As_Se defect in a free-standing 2H-MoSe$_2$ monolayer was studied in r²SCAN+rVV10, where its q at E$_F$ = E$_{VBM}$ + E$_g$/2 equals -1 e.